Simulation summary

silver orthoarsenate (P$\bar{4}$3n), (001)-plane biaxial strain: +2% | DFT-r2SCAN | ρ$_{calc}$ 6.548 g/cm³ | mean nearest-neighbor separation 1.952 Å | minimum distance from Ag to its nearest neighbors 2.346 Å | first-shell Ag bond distance (max.) 2.414 Å | strain perpendicular to the (001) plane -2.570 %; vs experimental value: unstrained Ag3AsO4 (P-43n): density = 6.657 g/cm³ (298 K)
WIrTiAl (F$\bar{4}$3m) | optB88-vdW | average DOS within approximately ±0.2 eV of the Fermi level 1.291 states/eV per atom | average electron speed at the Fermi level 2.929 10⁵ m/s | near-E$_F$ spin polarization -4.09 % | largest single-site spin moment (m$_{max}$) 0.233 μB